DFT results

r2SCAN + spin-orbit coupling run on tetragonal CoPt9Al2 in P4/mmm finished: m_orb(Co) for M ∥ c = 0.056 μ_B, orbital magnetic moment of cobalt with spins along [110] = 0.055 μ_B
DFT-r2SCAN run on rhombohedral LiCa3OsO6 in R-3c finished: V_zz(Os) = -1.18 ×10²¹ V/m², EFG asymmetry (Os) = 0.00, size of the Os NMR quadrupolar coupling C_Q = 24.4 MHz, highest-frequency Os NQR line = 12.2 MHz
r2SCAN+rVV10 shifted to the HSE06 gap run on triclinic AuBr2 in P-1 finished: n at 589 nm = 2.33
DFT-r2SCAN run on hexagonal Ta4Cu3 in P6/mmm finished: energy of the lowest plasmon mode = 18.16 eV, spectral width of the hyperbolic regime = 0.00 eV
r2SCAN + spin-orbit coupling run on tetragonal MgNi9Ge2 in P4/mmm finished: magnetocrystalline anisotropy K = 0.054 MJ/m³, MAE = 0.0092 meV per magnetic atom
DFT-r2SCAN run on tetragonal FeIr4Al5 in P4/mmm finished: energy of the lowest plasmon mode = 23.54 eV, spectral width of the hyperbolic regime = 0.00 eV
HSE06 + spin-orbit coupling run on monoclinic Ca2BiGaO6 in P21/c, mobile holes (h⁺) finished: thermopower S with 1e+18 carriers/cm³ at 900 K = 891 uV/K, thermopower S with 1e+19 carriers/cm³ at 900 K = 693 uV/K, thermopower S with 1e+20 carriers/cm³ at 900 K = 494 uV/K, thermopower S with 1e+21 carriers/cm³ at 900 K = 296 uV/K
r2SCAN + spin-orbit coupling run on orthorhombic KFeTiS3 in Cmcm finished: iron orbital moment m_orb for S ∥ a = 0.056 μ_B, m_orb(Fe) for M ∥ c = 0.053 μ_B
r2SCAN+rVV10 run on CsRb2PuCl8 in P2/m finished: theoretical band gap = 0.8 eV
r2SCAN+rVV10 run on nickel monoaluminide (110)/vanadium disilicide (11−21) (C40 structure) interface finished: equilibrium contact angle = 55 degrees
DFT-r2SCAN run on hexagonal Ta2V2AuC3 in P63/mmc, Mössbauer signal from 197Au nuclei finished: quadrupole splitting ΔE_Q of Au = -2.46 mm/s, V_zz(Au) = -23.1 ×10²¹ V/m², EFG asymmetry (Au) = 0.06
r2SCAN+rVV10 with HSE06 band edges run on orthorhombic tin monosulfide (100) covered by cubic boron phosphide (110) (remark: this method missed its lab check) finished: valence band offset ΔE_v (positive if lower in the substrate) = 0.01 eV
r2SCAN with HSE06 band edges run on inverse spinel magnesium orthostannate in Imma, vanadium dopant on a tin site, in the growth that favours it most finished: defect formation energy with E_F halfway between the VBM and CBM = 0.24 eV
r2SCAN + spin-orbit coupling run on tetragonal LaMn2As2 in I4/mmm finished: magnetocrystalline anisotropy K = 0.10 MJ/m³, MAE = 0.032 meV per magnetic atom
r2SCAN+U run on monoclinic Ba2AmMoO6 in C2/m finished: EFG asymmetry (Mo) = 0.53
r2SCAN+U run on cubic Mn3Cr4CmO12 in Im-3, at 600 K finished: ω at 50% κ_ph accumulation = 61 1/cm, ω at 90% κ_ph accumulation = 336 1/cm